rVV10 gives TiRu4Al3 (I4/mmm) an E_f of -0.7 eV atom⁻¹. LDA predicts that InAl5As4Bi2 (P3m1) (remark: doubtful: it includes the strain energy of another functional's geometry) has an E_f of -0.2 eV atom⁻¹.